DFT results

Task: estimate the the Bethe-Salpeter equation for an X-ray absorption spectrum (on r2SCAN's bands) result for Be(NH2)2 (I-42d).
Answer: BSE-calculated cross-section σ at the first peak of the beryllium K-edge NEXAFS spectrum 7.300 Mb